Computed values

Calculations on V_Ga near the SiO2/Al0.25Ga0.75N interface on the polar faces of Al0.25Ga0.75N (interface 2: N-polar Al0.25Ga0.75N(000-1) against SiO2, site 3.9 Å into Al0.25Ga0.75N with 4 N neighbours) with TASK (remark: one site in one model; one charge is only metastable; the defect moves or rebonds away from this site; includes a wider rearrangement of the stack; not converged with the cell's size; the same calculation in HSE06 missed its lab check) yield a thermodynamic charge transition level ε(+4/+3) referenced to the Al0.25Ga0.75N valence band maximum of -0.42 eV.